Q: What does r²SCAN give for Ca2GaC2N5 (P21)?
A: The computed E_gap is 2.97 eV.

Q: What does r²SCAN give for LiMnGe (P63/mmc)?
A: The computed E_gap is 0.00 eV.

Task: estimate the r²SCAN result for Sc2CuO4 (P21/c).
Answer: computed E_gap 1.49 eV

Q: What does r²SCAN give for Sc6Si (P-1)?
A: The computed E_gap is 0.00 eV.

Task: estimate the r2SCANh result for tetragonal Na3SbS4.
Answer: computed E_gap 3.15 eV

Task: estimate the r²SCAN result for Pt2GaB2 (C2/m).
Answer: computed E_gap 0.00 eV

Task: estimate the HSE06 result for Th2LaSb3Te (Cc).
Answer: computed E_gap 0.37 eV

Q: What does r2SCAN+U give for ScCoCuF7 (P21/c)?
A: The computed E_gap is 1.22 eV.